DFT results

## non-crystalline In–Ga–Zn oxide with [In]:[Ga]:[Zn] = 1:3:2, Ga atom (bonded to 5 O; 3.73 Å from the defect) at an O vacancy holding one H (charge +1; as H on metal; the missing O was bonded to 2 Ga and 2 Zn; nearest metals Zn at 1.7 Å, Ga at 1.9 Å, Ga at 2.3 Å, Zn at 2.4 Å and Ga at 3.4 Å)
r²SCAN results
remark: such values missed their lab check; a learned potential made the glass
quadrupole coupling C_Q of ⁷¹Ga: -19.5 MHz
field-gradient asymmetry η: 0.56

## pristine Ir(111) slab, band of the bend of IrH bonded to 9 Ir (2 modes per cell) at the reacting site before the step Cl* + H* → HCl (earlier: HCl dissociates at a bond to H), 1.0 nm² cell
GGA-PBEsol results
remark: such values missed their lab check in r2SCAN+rVV10
harmonic wavenumber (intensity-weighted mean): 405 cm-1

## outward hopping of H at the Al termination of Al3Ti(110), the most weakly bound atom of an adsorbed layer of 10.0 H atoms/nm² (7 per cell), with the others left on the surface, from its most stable site 2.15 to 5 Å deep to that up to 2.15 Å deep, no tunneling
BEEF-vdW + harmonic transition-state theory on rescaled rev-vdW-DF2 geometries and vibrations results
remark: not checked against measurements
log10 of the rate constant in s⁻¹ (200 °C): 3.0
log10 of the rate constant in s⁻¹ (300 °C): 4.8
log10 of the rate constant in s⁻¹ (400 °C): 6.0

## solid Pb(C9H10NS2)2 (C9H10NS2 has SMILES CN(Cc1ccccc1)C(=S)[S-]), molecular crystal, space group P2/c, 2 formula units per primitive cell
PBE0-D4//rev-vdW-DF2 results
remark: the same calculation in rev-vdW-DF2 missed its lab check on differences between like compounds; melting and decomposition are ignored; this method overstates metal-organics' vapor pressures, on average over tenfold
log10 of the vapor pressure in Pa (25 °C): -15.6
log10 of the vapor pressure in Pa (275 °C): 0.4
log10 of the vapor pressure in Pa (325 °C): 1.9
log10 of the vapor pressure in Pa (375 °C): 3.2
sublimation temperature at a vapor pressure of 1 Torr: 605 K